Simulation summary

We ran HSE06 ΔSCF on r²SCAN+rVV10 geometries on a C atom (in C6H16HfN2O; bonded to 2 H, N and C; one of 2 alike) of the adsorbed product of the step O-Hf(NEtMe)3* + O → O-HfO(NEtMe)2* + NEtMe (earlier: Hf(NEtMe)4 binds at O-H and loses NEtMe as HNEtMe) on α-cristobalite SiO₂(101) with 4.9 Q³ silanols/nm² (adsorbate coverage of 0.61 per nm²) (remark: not checked against measurements; the product may have lower forms) and found that its C 1s BE shift from C with 2 H, N and C as bonded neighbors in TEMAH vapor is 0.53 eV. When a C atom (in C3H9Si; bonded to 3 H and Si; one of 3 alike) of the adsorbed product of the step SiHMe3 → SiMe3* + H* on bare Al(111) (coverage 0.91 per nm²) is calculated with RPBE ΔSCF on r²SCAN+rVV10 geometries (remark: not checked against measurements; the product may have lower forms), the core-level C 1s binding-energy shift (relative to C bonded to 3 H and Si in gaseous SiHMe3, after adding the adsorbate-free surface's work function) is -1.92 eV. When a C atom (bonded to 3 H and Si; one of 3 alike) of gaseous hydroxytrimethylsilane (SiMe3(OH)) (isolated, in vacuum) is calculated with all-electron r²SCAN ΔSCF on r²SCAN+rVV10 geometries, the C 1s binding energy shift relative to C bonded to 4 H in gas-phase CH₄ is -0.97 eV. We ran r²SCAN ΔSCF on r²SCAN+rVV10 geometries on a C atom (in C11H19O2; bonded to 3 H and C; one of 6 alike) of reacted 2,2,6,6-tetramethyl-3,5-heptanedione (enol) (split into C11H19O2 (on Mo) and H (on O)) on Mo(110)-(2×1)-O (θ = 1/2, 3-fold hollow sites) (adsorbate coverage of 0.55 per nm²) (remark: not checked against measurements; other products may be lower) and found that its core-level C 1s binding-energy shift (relative to C bonded to 3 H and C in gaseous Hthd, a mean over 6 such atoms, after adding the adsorbate-free surface's work function) is -0.42 eV, its initial-state part of the C 1s shift (relative to C bonded to 3 H and C in gaseous Hthd, a mean over 6 such atoms, after adding the adsorbate-free surface's work function) is 1.14 eV and its final-state (screening) part of the C 1s shift (relative to C bonded to 3 H and C in gaseous Hthd, a mean over 6 such atoms, after adding the adsorbate-free surface's work function) is -1.56 eV. We ran r²SCAN ΔSCF on r²SCAN+rVV10 geometries on a C atom (bonded to 3 H and C) of intact adsorbed MeCHO on anatase TiO₂(001) hydroxylated to 4.7 terminal OH groups/nm² (adsorbate coverage of 0.78 per nm²) (remark: not checked against measurements; the real surface's full reconstruction is left out; at best metastable, as a reacted form is lower) and found that its core-level C 1s binding-energy shift (relative to C bonded to 3 H and C in gaseous MeCHO) is -0.23 eV, its initial-state part of the C 1s shift (relative to C bonded to 3 H and C in gaseous MeCHO) is 0.96 eV and its final-state (screening) part of the C 1s shift (relative to C bonded to 3 H and C in gaseous MeCHO) is -1.19 eV. When a C atom (in C8H13Pt; bonded to 3 C, and to N of the surface) of reacted Pt(MeCp)Me3 (split into C8H13Pt (on Ga and N) and CH3 (on Ga)) on bare GaN (101̄0) substrate (adsorbate coverage of 1.01 per nm²) is calculated with r²SCAN ΔSCF on r²SCAN+rVV10 geometries (remark: not checked against measurements; other products may be lower), the core-level C 1s binding-energy shift (relative to C bonded to 3 C and Pt in gaseous Pt(MeCp)Me3) is 1.06 eV, the initial-state part of the C 1s shift (relative to C bonded to 3 C and Pt in gaseous Pt(MeCp)Me3) is 2.12 eV and the final-state (screening) part of the C 1s shift (relative to C bonded to 3 C and Pt in gaseous Pt(MeCp)Me3) is -1.06 eV. We ran PBEsol ΔSCF on r²SCAN+rVV10 geometries on a C atom (in a molecule with no bond to the surface; bonded to 2 H and 2 C; one of 2 alike) of intact adsorbed Ru(EtCp)2 on bare MgO (100) substrate (adsorbate coverage of 0.71 per nm²) (remark: not checked against measurements) and found that its core-level C 1s binding-energy shift (relative to C bonded to 2 H and 2 C in gaseous Ru(EtCp)2) is -0.62 eV. We ran PBEsol ΔSCF on r²SCAN geometries on a defect pair of substitutional Sn and substitutional Al in diamond (carbon) (charge +1, atom: C with 3 C at 1.50 to 1.61 Å, 1 Al at 1.80 Å and 1 Sn at 2.37 Å, 1.8 Å from the defect) (remark: such values missed their lab check; one k-point can split like atoms by about 0.3 eV) and found that its ΔE_B(C 1s) relative to the perfect crystal is -0.31 eV. We ran PBEsol ΔSCF on r²SCAN+rVV10 geometries on a C atom (bonded to 3 H and C; 0.5 Å above the adsorbate-free surface's top heavy atom) of intact adsorbed AlEt3 on amorphous HfO2 with 6.7 F per nm² (coverage 0.84 per nm²) (remark: not checked against measurements; one small patch, and a learned potential made the glass; the surface is metastable, as it has a lower form) and found that its ΔBE(C 1s) vs. C bonded to 3 H and C in AlEt3(g) is -0.95 eV. We ran RPBE ΔSCF on r²SCAN+rVV10 geometries on a C atom (in C6H14N; bonded to H, N and 2 C; one of 2 alike) of the adsorbed product of the step SiH3(NiPr2) → SiH3* + NiPr2* on uncovered (111) face of copper (adsorbate coverage of 1.14 per nm²) (remark: not checked against measurements; the product may have lower forms) and found that its core-level C 1s binding-energy shift (relative to C bonded to H, N and 2 C in gaseous SiH3(NiPr2), after adding the adsorbate-free surface's work function) is -1.60 eV. We ran PBEsol ΔSCF on HSE06 geometries on a C atom (bonded to 1 H at 1.11 Å and 3 Si at 1.87 to 1.93 Å; bonded to the added H; 0.9 Å into the 4H-SiC from the interface at the Si face (0001) of 4H-SiC) at interstitial H (charge +1; 2.0 Å into the 4H-SiC from the interface at the Si face (0001) of 4H-SiC) in a stack of nitrided SiO2 on the polar faces of 4H-SiC (remark: atoms' shifts narrowly missed their lab check; one small model of the interface) and found that its change in the same atom's C 1s binding energy on introducing the defect is 0.72 eV, its C 1s core-level shift in the initial-state approximation, with respect to the same atom in the absence of the defect is 0.65 eV and its C 1s chemical shift due to final-state effects, relative to the same atom in the defect-free system is 0.07 eV. When a C atom (bonded to 3 H and N; one of 4 alike) of intact adsorbed W(NtBu)2(NMe2)2 on amorphous Al2O3 with 7.2 OH per nm² (coverage 0.45 per nm²) is calculated with HSE06 ΔSCF on r²SCAN+rVV10 geometries (remark: not checked against measurements; one small patch, and a learned potential made the glass; the surface is metastable, as it has a lower form; at best metastable, as a reacted form is lower), the core-level C 1s binding-energy shift relative to C bonded to 3 H and N in gaseous W(NtBu)2(NMe2)2 is -0.87 eV. We ran HSE06 ΔSCF on r²SCAN+rVV10 geometries on a C atom (bonded to 3 H and C; one of 2 alike) of intact adsorbed iPrOH on bare Cu₂O (111) substrate (adsorbate coverage of 0.81 per nm²) (remark: not checked against measurements; another termination may be more stable; the surface is metastable, as it has a lower form; includes a rearrangement of the slab) and found that its core-level C 1s binding-energy shift relative to C bonded to 3 H and C in gaseous iPrOH, a mean over 2 such atoms is -0.32 eV. We ran PBEsol ΔSCF on r²SCAN geometries on a defect pair of Mg incorporated on the Si sublattice and F incorporated on the C sublattice in 4H-silicon carbide (4H polytype, charge -1, on the C site with 4 Si at 1.89 Å and the Si site with 4 C at 1.89 to 1.90 Å, atom: C with 3 Si at 1.81 to 1.82 Å and 1 Mg at 2.06 Å, 2.1 Å from the defect) (remark: such values missed their lab check) and found that its C 1s binding energy shift with respect to the corresponding site in the pristine bulk is -1.54 eV and its C 1s core-level shift with respect to the site-averaged pristine bulk value is -1.52 eV. We ran PBEsol ΔSCF on r²SCAN geometries on a C atom (bonded to 5 Ti at 2.00 to 2.17 Å; 2.1 Å from the defect's centre; 2.0 Å into the electrode from the electrode's outer plane) at a Ti vacancy (4.1 Å into the electrode from the electrode's outer plane) in a stack of Ti₃AlC–monoclinic HfO₂–Ti₃AlC junction with all three layers (001)-oriented (remark: atoms' shifts narrowly missed their lab check; one small model of the interface; the stack's own moments are left out) and found that its change in the same atom's C 1s binding energy on introducing the defect is -0.38 eV, its C 1s core-level shift in the initial-state approximation, with respect to the same atom in the absence of the defect is -0.25 eV and its C 1s chemical shift due to final-state effects, relative to the same atom in the defect-free system is -0.13 eV. We ran r²SCAN ΔSCF on r²SCAN+rVV10 geometries on a C atom (in C4H11O3Si; bonded to 3 H and C; one of 2 alike) of the adsorbed product of the step O-Si(OEt)3* + H2O → O-Si(OH)(OEt)2* + EtOH (earlier: Si(OEt)4 binds at O-H and loses OEt as EtOH) on amorphous InGaZnO₄ with a surface OH density of 6.9 nm⁻² (adsorbate coverage of 0.86 per nm²) (remark: not checked against measurements; one small patch, and a learned potential made the glass; the surface is metastable, as it has a lower form; the product may have lower forms) and found that its C 1s CLS referenced to C bonded to 3 H and C in the free Si(OEt)4 molecule is -1.28 eV, its initial-state part of the C 1s shift (relative to C bonded to 3 H and C in gaseous Si(OEt)4) is -0.29 eV and its final-state (screening) part of the C 1s shift (relative to C bonded to 3 H and C in gaseous Si(OEt)4) is -0.99 eV. We ran PBEsol ΔSCF on r²SCAN+rVV10 geometries on a C atom (bonded to 3 H and N) of intact adsorbed HNEtMe on (111)-oriented CoSi₂ with a bare surface ending in the atomic planes Si, Co, Si (adsorbate coverage of 0.91 per nm²) (remark: not checked against measurements) and found that its core-level C 1s binding-energy shift (relative to C bonded to 3 H and N in gaseous HNEtMe, after adding the adsorbate-free surface's work function) is -0.15 eV. When a C atom (in C6H5CoO; bonded to O and Co, and to 3 Ni of the surface) of the adsorbed product of the step CoCp(CO)2 → Co(C5H5)(CO)* + CO* on bare Ni(111) (coverage 1.20 per nm²) is calculated with RPBE ΔSCF on r²SCAN+rVV10 geometries (remark: not checked against measurements; the product may have lower forms), the C 1s CLS (ref. C bonded to O and Co in gaseous Co(C5H5)(CO)2, work function of the adsorbate-free surface added) is -2.44 eV. We ran PBEsol ΔSCF on r²SCAN+rVV10 geometries on a C atom (bonded to H and 2 C, and to 2 Ru of the surface) of intact adsorbed CoCp2 on bare RuAl(110) (coverage 1.00 per nm²) (remark: not checked against measurements; partly dissociated, with a bond stretched by over 18%; may be in another magnetic state; at best metastable, as a reacted form is lower) and found that its shift in C 1s core ionisation energy (binding energy plus adsorbate-free surface work function) relative to carbon attached to 4 H in CH₄ gas is -1.14 eV. We ran HSE06 ΔSCF on r²SCAN+rVV10 geometries on a C atom (bonded to 3 H and N; C-N 1.49 Å) of intact adsorbed Hf(NEtMe)4 on bare β-Si3N4(0001) (coverage 0.67 per nm²) (remark: not checked against measurements; the surface is metastable, as it has a lower form; partly dissociated, with a bond stretched by over 18%) and found that its carbon 1s core-electron binding-energy shift relative to C bonded to 3 H and N in gaseous Hf(NEtMe)4, averaged over 4 such atoms is -0.38 eV. When a C atom (bonded to H, 2 C and Co; one of 5 alike) of intact adsorbed CoCp(CO)2 on bare W(110) (coverage 0.88 per nm²) is calculated with PBEsol ΔSCF on r²SCAN+rVV10 geometries (remark: not checked against measurements; at best metastable, as a reacted form is lower), the core-level C 1s binding-energy shift (relative to C bonded to H, 2 C and Co in gaseous CoCp(CO)2, after adding the adsorbate-free surface's work function) is -1.50 eV. When a C atom (in C4H10AlO; bonded to 3 H and Al) of the adsorbed product of the step AlMe2(OiPr) → AlMe(OiPr)* + Me* on uncovered (111) face of iridium (adsorbate coverage of 0.98 per nm²) is calculated with r²SCAN ΔSCF on r²SCAN+rVV10 geometries (remark: not checked against measurements; the product may have lower forms), the C 1s core-level shift vs. C bonded to 3 H and Al in gaseous AlMe2(OiPr) (adsorbate-free surface work function added) is -0.98 eV, the initial-state part of the C 1s shift (relative to C bonded to 3 H and Al in gaseous AlMe2(OiPr), after adding the adsorbate-free surface's work function) is 1.00 eV and the final-state (screening) part of the C 1s shift (relative to C bonded to 3 H and Al in gaseous AlMe2(OiPr), after adding the adsorbate-free surface's work function) is -1.98 eV. When a C atom (in C8H13Pt; bonded to 3 H and Pt; one of 2 alike) of reacted Pt(MeCp)Me3 (split into C8H13Pt (on Ge) and CH3 (on Ge)) on bare (100)-oriented germanium surface with asymmetric dimers in a primitive (2×2) pattern (adsorbate coverage of 0.78 per nm²) is calculated with HSE06 ΔSCF on r²SCAN+rVV10 geometries (remark: not checked against measurements; other products may be lower), the core-level C 1s binding-energy shift (relative to C bonded to 3 H and Pt in gaseous Pt(MeCp)Me3) is -0.63 eV. When a C atom (in C2F3O2; bonded to 2 O and C) of the adsorbed product of the step OH* + CF3COOH → O2CCF3* + H2O on hydroxylated β-Ga₂O₃(010) at a terminal OH coverage of 5.8 nm⁻² and a bridging OH coverage of 5.8 nm⁻² (adsorbate coverage of 0.73 per nm²) is calculated with r²SCAN ΔSCF on r²SCAN+rVV10 geometries (remark: not checked against measurements; the product may have lower forms; less sure, as electrons probably drifted into a level that the hole pulls down), the C 1s core-level shift with respect to C bound to 2 O and another C in gaseous CF₃COOH is -2.19 eV and the relaxation contribution to the C 1s chemical shift, referenced to carbon bonded to 2 O and one C in the free CF₃COOH molecule is -1.71 eV. We ran HSE06 ΔSCF on r²SCAN+rVV10 geometries on a C atom (in C5H2F5O2; bonded to O and 2 C, and to N of the surface) of reacted hexafluoroacetylacetone (enol) (split into C5H2F5O2 (on Al and N) and F (on Al)) on bare AlN(10-10) (coverage 1.08 per nm²) (remark: not checked against measurements; other products may be lower) and found that its C 1s binding energy shift relative to C bonded to O and 2 C in gas-phase Hhfac (heavy-atom neighbors at 1.31, 1.36 and 1.52 Å) is -1.36 eV. When a C atom (in CH3In; bonded to 3 H and In) of reacted InMe3 (split into CH3ClIn (with Cl from the slab, on Si) and C2H6 (with no bond to the surface)) on Cl/Si₀.₅Ge₀.₅(100)-(2×1) with two Cl per dimer, one on each atom (adsorbate coverage of 0.82 per nm²) is calculated with r²SCAN ΔSCF on r²SCAN+rVV10 geometries (remark: not checked against measurements; one random arrangement of the alloy; other products may be lower), the C 1s XPS chemical shift vs. gas-phase In(CH3)3 (C bonded to 3 H and In) is -0.57 eV, the initial-state part of the C 1s shift relative to C bonded to 3 H and In in gaseous InMe3 is 1.18 eV and the screening part of the carbon 1s chemical shift, ref. C bound to 3 H and In in gaseous TMIn is -1.75 eV. We ran HSE06 ΔSCF on r²SCAN+rVV10 geometries on a C atom (in CH3; bonded to 3 H, and to Si of the surface) of reacted InMe3 (split into C2H7InO (with OH from the slab, with no bond to the surface) and CH3 (on Si)) on Si(111), with one OH on each top Si atom (coverage 0.87 per nm²) (remark: not checked against measurements; an idealized termination; other products may be lower) and found that its C 1s XPS chemical shift vs. gas-phase In(CH3)3 (C bonded to 3 H and In) is -0.86 eV. When a C atom (in C11H19O2; bonded to 3 H and C; one of 6 alike) of reacted 2,2,6,6-tetramethyl-3,5-heptanedione (enol) (split into C11H19O2 (on Zr) and H (on O)) on hydroxylated (1̄11) face of monoclinic-phase ZrO₂ bearing 4.5 bridging OH groups per square nanometer (adsorbate coverage of 0.56 per nm²) is calculated with HSE06 ΔSCF on r²SCAN+rVV10 geometries (remark: not checked against measurements; other products may be lower), the core-level C 1s binding-energy shift (relative to C bonded to 3 H and C in gaseous Hthd, a mean over 6 such atoms) is -0.82 eV. We ran r²SCAN ΔSCF on r²SCAN+rVV10 geometries on a C atom (bonded to 3 F and C; one of 2 alike) of intact adsorbed hexafluoroacetylacetone (enol) on fluorinated wurtzite ZnO(10-10), with 11.9 F per nm² (coverage 0.75 per nm²) (remark: not checked against measurements; the surface is metastable, as it has a lower form; at best metastable, as a reacted form is lower; a bond of the surface opens) and found that its core-level C 1s binding-energy shift relative to C bonded to 3 F and C in gaseous Hhfac, a mean over 2 such atoms is 0.06 eV, its initial-state part of the C 1s shift (relative to C bonded to 3 F and C in gaseous Hhfac, a mean over 2 such atoms) is 1.05 eV and its final-state (screening) part of the C 1s shift (relative to C bonded to 3 F and C in gaseous Hhfac, a mean over 2 such atoms) is -0.99 eV. We ran RPBE ΔSCF on r²SCAN+rVV10 geometries on a C atom (bonded to O and 2 C, and to Pd of the surface; C-O 1.35 Å, C-C 1.43 to 1.52 Å, C-surface Pd 2.16 Å) of intact adsorbed hexafluoroacetylacetone (enol) on bare Pd(111) (coverage 0.95 per nm²) (remark: not checked against measurements) and found that its core-level C 1s binding-energy shift (relative to C bonded to O and 2 C in gaseous Hhfac, 1.31, 1.36 and 1.52 Å from its heavy neighbours, after adding the adsorbate-free surface's work function) is -3.05 eV. When a C atom (in C6H5CoO; bonded to H, 2 C and Co; one of 4 alike) of the adsorbed product of the step CoCp(CO)2 → Co(C5H5)(CO)* + CO* on bare Ti(0001) (coverage 0.84 per nm²) is calculated with r²SCAN ΔSCF on r²SCAN+rVV10 geometries (remark: not checked against measurements; the product may have lower forms), the core-level C 1s binding-energy shift (relative to C bonded to H, 2 C and Co in gaseous CoCp(CO)2, after adding the adsorbate-free surface's work function) is -1.82 eV, the initial-state part of the C 1s shift (relative to C bonded to H, 2 C and Co in gaseous CoCp(CO)2, after adding the adsorbate-free surface's work function) is 0.45 eV and the final-state (screening) part of the C 1s shift (relative to C bonded to H, 2 C and Co in gaseous CoCp(CO)2, after adding the adsorbate-free surface's work function) is -2.27 eV. When a C atom (in C5H7O2; bonded to O and 2 C; one of 2 alike) of reacted acetylacetone (enol) (split into C5H7O2 (on Y) and H (on O)) on bare bixbyite Y2O3(111) (coverage 0.52 per nm²) is calculated with r²SCAN ΔSCF on r²SCAN+rVV10 geometries (remark: not checked against measurements; other products may be lower; less sure, as electrons probably drifted into a level that the hole pulls down), the ΔE_B(C 1s) relative to C bonded to O and 2 C in the free Hacac molecule, C–O 1.25 Å, C–C 1.43–1.50 Å is -0.88 eV and the final-state (screening) part of the C 1s shift (relative to C bonded to O and 2 C in gaseous Hacac, C-O 1.25 Å, C-C 1.43 to 1.50 Å) is -1.43 eV.